Computed values

compound	space group	theory	remark	result	measured
cubic LiBr(100)/cubic GaSb(100) junction	-	r2SCAN+rVV10 with HSE06 band edges	-	valence offset (film less substrate) -3.31 eV; conduction offset (film less substrate) 2.20 eV	-
monoclinic SrBi2O4(100)/cubic La2Zr2O7(110) junction	-	r2SCAN+rVV10 with HSE06 band edges	-	valence offset (film less substrate) 0.625 eV; conduction offset (film less substrate) -1.39 eV	-
orthorhombic LaYO3(110)/hexagonal MoSe2(0001) junction	-	r2SCAN+rVV10 with HSE06 band edges	-	valence offset (film less substrate) -0.654 eV; conduction offset (film less substrate) 4.30 eV	-
interface between Tl(0001) and scheelite-type SrMoO4(001)	-	r2SCAN+rVV10	this method failed a lab check: a work of adhesion's change between two substrates	work of separation 0.370 J/m²; work of adhesion (at most twice the metal's surface energy) 0.373 J/m²; contact angle 102 degrees	-
hexagonal Ti(0001)/trigonal Nd2O2S(0001), coincidence cell 2	-	r2SCAN+rVV10	-	shortest distance across 1.92 Å; interface dipole 2.32 eV	-
rhombohedral RbLaO2(0001)/hexagonal MoSe2(0001)	-	r2SCAN+rVV10	-	work of separation 0.256 J/m²; shortest distance across 3.46 Å; interface dipole -2.49 eV	-
hexagonal Ti2AlN(10-10)/tetragonal RuO2(100)	-	r2SCAN+rVV10	-	work of separation 4.19 J/m²; shortest distance across 1.90 Å; contact potential -1.76 eV	-
Fm-3m ScN(100) on F-43m AlAs(110)	-	r2SCAN+rVV10 with HSE06 band edges	-	valence offset (film less substrate) -0.328 eV; conduction offset (film less substrate) -1.38 eV	-
GeNbTe6	Pm	r2SCAN meta-GGA	-	net moment 0.00 μB per atom	-
Ge/Si0.6875Ge0.3125 on Si0.3125Ge0.6875(001)	-	HSE06+SOC	-	electron barrier from the first layer into the second -0.463 eV; hole barrier from the first layer into the second 0.537 eV; calculated first layer's gap 0.699 eV; calculated second layer's gap 0.773 eV	-
Na2Cd3F8	R-3m, no. 166	DD-RSH-CAM with spin-orbit coupling	-	calculated band gap 10.03 eV	-
hexagonal ZnO(10-10)/cubic HfO2(111)	-	r2SCAN+rVV10	-	work of separation 1.39 J/m²; shortest distance across 1.93 Å; interface dipole -0.302 eV	-
SrTiSi2O7	Cmcm, no. 63	r2SCAN meta-GGA	-	volume 12.5 Å³ per atom	-
cubic BaSe(100)/hexagonal BaAgSb(10-10) junction	-	r2SCAN+rVV10 with HSE06 band edges	-	valence offset (film less substrate) -2.04 eV; conduction offset (film less substrate) 0.271 eV	-
CaC2O4	Pmna	HSE06 hybrid DFT	-	calculated least direct gap 4.97 eV	-
orthorhombic MoO3(100)/orthorhombic Na2S5(011) junction	-	r2SCAN+rVV10 with HSE06 band edges	-	valence offset (film less substrate) -2.29 eV; conduction offset (film less substrate) -1.87 eV	-
Sr3Ga2O6	R3, no. 146	r2SCAN meta-GGA	-	net moment 0.00 μB per atom	-
V3Sn	Cmcm, no. 63	r2SCAN meta-GGA	-	energy of formation -0.10 eV per atom	V3Sn (cubic, Pm-3n): formation enthalpy -66.9 kJ/mol (298 K)
cubic K2Se(110)/tetragonal BaTe3(001), coincidence cell 2	-	r2SCAN+rVV10	-	work of separation 0.408 J/m²; shortest distance across 2.62 Å; interface dipole -1.97 eV	-
CdTe/Mg0.875Cd0.125Te interface on a (110) CdTe substrate	-	HSE06+SOC	-	electron barrier from the first layer into the second 0.773 eV; hole barrier from the first layer into the second 0.569 eV; calculated first layer's gap 1.27 eV; calculated second layer's gap 2.61 eV	-
cubic Ta(110)/tetragonal BaMoO4(001) interface, coincidence cell 2	-	r2SCAN+rVV10 with HSE06 band edges	this method failed a lab check: a barrier's change between two metals on one substrate	electron barrier 0.518 eV; hole barrier 5.01 eV	-
rhombohedral RbYS2(10-11)/tetragonal AgAlS2(110) junction	-	r2SCAN+rVV10 with HSE06 band edges	-	valence offset (film less substrate) -0.112 eV; conduction offset (film less substrate) -0.0826 eV	-
half-Heusler ScPtSb	F-43m	r2SCAN meta-GGA	-	volume 21.4 Å³ per atom	-
orthorhombic KCuO2(110)/hexagonal ZnO(10-10) junction	-	r2SCAN+rVV10 with HSE06 band edges	-	valence offset (film less substrate) -1.39 eV; conduction offset (film less substrate) -0.972 eV	-
Ba2SrO3	P-3m1	r2SCAN meta-GGA	-	work of adhesion to Ag(001) by r2SCAN 0.36 J/m²; energy of the interface with Ag(001) by r2SCAN 1.07 J/m²; wetting ratio with Ag(001) by r2SCAN 0.18	-
Fm-3m DyH2(111) on P63/mmc La(0001)	-	r2SCAN+rVV10	-	shortest distance across 2.46 Å; contact potential -0.514 eV	-
tetragonal ThCl4(001)/cubic RbI(100) junction	-	r2SCAN+rVV10 with HSE06 band edges	-	valence offset (film less substrate) -2.20 eV; conduction offset (film less substrate) -1.72 eV	-
P4/mmm CoPt(100) on I-43d Bi4Ge3O12(110)	-	r2SCAN+rVV10	-	shortest distance across 1.92 Å; interface dipole -0.334 eV	-
BP(110) covered by In	-	r2SCAN meta-GGA	-	interface energy 1.37 J/m²	-
vertical CdCl2/Bi2Te3 heterostructure of monolayers	-	r2SCAN+rVV10 with HSE06 band edges	this method failed a lab check: barrier for holes	hole barrier from the lower sheet into the upper 3.32 eV	-
vertical PtTeSe/antimonene heterostructure of monolayers	-	r2SCAN+rVV10	-	binding energy 14.8 meV/Å²; spacing 3.43 Å; interface dipole 0.374 eV	-
tetragonal IrO2(110)/monoclinic Lu2Si2O7(010), coincidence cell 2	-	r2SCAN+rVV10	this method failed a lab check: work of separation	work of separation 1.20 J/m²	-